HSE06 hybrid DFT gives a neutral Cu vacancy in hexagonal CuPtBa (P$\bar{6}$m2) (24-atom cell, from the pure elements) (remark: doubtful: it includes the strain energy of another functional's geometry) a defect formation enthalpy ΔH$_{f}$ of 0.47 eV.
DFT (PBEsol) predicts that a neutral Zr-on-Al antisite (14-fold site) in monoclinic Al$_{8}$Fe$_{4}$Zr (C2/m) (26-atom cell, from the pure elements) (remark: doubtful: it relaxed to a cell whose proportions differ from the given one's by over 8%) has a defect formation enthalpy ΔH$_{f}$ of 0.51 eV.
mBEEF gives a neutral Au vacancy in tetragonal Au$_{2}$LaGe$_{2}$ (I4/mmm) (25-atom cell, from the pure elements) (remark: doubtful: it includes the strain energy of another functional's geometry) a defect formation enthalpy ΔH$_{f}$ of 0.85 eV.
BLYP gives a neutral Zn interstitial in rhombohedral Zn$_{2}$AgMg$_{4}$Sr (R$\bar{3}$m) (32-atom cell, from the pure elements) (remark: doubtful: it includes the strain energy of another functional's geometry) a defect formation enthalpy ΔH$_{f}$ of -0.63 eV.
r2SCAN meta-GGA gives a neutral N vacancy (next to 3 Sc and 3 Y) in trigonal ScYN$_{2}$ (P$\bar{3}$m1) (48-atom cell, from the pure elements) a defect formation enthalpy ΔH$_{f}$ of 3.74 eV.
r2SCAN meta-GGA gives neutral H in an interstitial position in monoclinic TaMgCaN$_{3}$ (P2$_{1}$/m) (24-atom cell, from the pure elements) a defect formation enthalpy ΔH$_{f}$ of 0.88 eV.
TM gives a neutral Pd-on-Au antisite in rhombohedral AgAuPd$_{2}$Sc$_{4}$ (R$\bar{3}$m) (32-atom cell, from the pure elements) (remark: doubtful: it includes the strain energy of another functional's geometry) a defect formation enthalpy ΔH$_{f}$ of -0.20 eV.
rVV10 predicts that a neutral W-on-Se antisite (site 1 of 4) in NbW2ReSe8 (Imm2) (24-atom cell, from the pure elements) has a defect formation enthalpy ΔH$_{f}$ of 5.49 eV.
DFT (PBEsol) gives a neutral Co vacancy (site 4 of 4) in orthorhombic Pt$_{2}$Co$_{4}$TaTi (Pmm2) (32-atom cell, from the pure elements) a defect formation enthalpy ΔH$_{f}$ of 1.69 eV.
PET-OMat-S (machine-learned potential) gives a neutral Mo vacancy in tetragonal MnMoV$_{2}$ (P4/mmm) (32-atom cell, from the pure elements) a defect formation enthalpy ΔH$_{f}$ of 2.73 eV.
DFT-LDA gives a neutral Pd-on-Y antisite in YScPd2 (Fm-3m) (32-atom cell, from the pure elements) (remark: doubtful) a defect formation enthalpy ΔH$_{f}$ of 0.62 eV.
mBEEF predicts that a neutral Hf-on-Sn antisite in trigonal PtSnHfS$_{6}$ (P3m1) (36-atom cell, from the pure elements) (remark: doubtful: it includes the strain energy of another functional's geometry) has a defect formation enthalpy ΔH$_{f}$ of -3.32 eV.